DFT results

At the AM05 level, a free-standing 2D crystal of NbS$_2$ (at the lattice parameters of NbSe$_2$) (remark: without LO-TO splitting) shows a highest zone-center phonon of 370 cm-1.
According to CHGNet 0.3.0 (machine-learned potential), ordered Sn$_{0.5}$Ge$_{0.5}$ (F-43m, #216) (under uniaxial strain of +1% in the [111] direction) has an energy relative to the unstrained cell of -0.074 meV/atom and a uniaxial stress, positive in tension of -0.094 GPa.
According to WC, LaMn2Ag3 (P6/mmm) has a density of states within about 0.2 eV of the Fermi level of 0.817 states/eV per atom, a spin polarisation near the Fermi level of -41.68 % and a largest spin moment on one atom of 3.452 μB.
At the DFT (PBE) level, ZrLa$_2$N$_2$S$_2$ (P-6m2, #187) shows a density of 5.279 g/cm³, a mean distance to the nearest neighbour of 2.515 Å, a lattice constant a of 3.722 Å, a lattice constant c of 12.09 Å and a mean distance from the La site to its 6 nearest neighbours of 2.741 Å.